First-principles data

According to DFT-r2SCAN, Sc3B2NS (R3m) has a formation energy of -1.56 eV atom⁻¹. At the DFT-r2SCAN level, the potassium barium niobium nitride KBaNb2N4 (P21/m) shows a formation energy of -1.12 eV atom⁻¹. According to r2SCAN+rVV10, the potassium gallium germanide KGa2Ge2 (I4/mmm) has a formation energy of -0.15 eV atom⁻¹. At the r2SCAN+rVV10 level, Sr2(O2)(OH)2 (C2/m) shows a formation energy of -2.05 eV atom⁻¹. At the DFT-r2SCAN level, monoclinic La2Ti2O7 shows a formation energy of -3.64 eV atom⁻¹. At the r2SCAN+U level, the tungsten oxide WO3 (P31m) shows a formation energy of -2.19 eV atom⁻¹. Experiment gives WO3 (monoclinic, P21/c) a formation enthalpy of -842.7 kJ/mol (298 K). According to DFT-HSE06, In2Al2Sb2O7 (P-3m1) has a formation energy of -1.79 eV atom⁻¹. According to DFT-r2SCAN, the lanthanum gold antimonide LaAuSb (P63/mmc) has a formation energy of -1.12 eV atom⁻¹.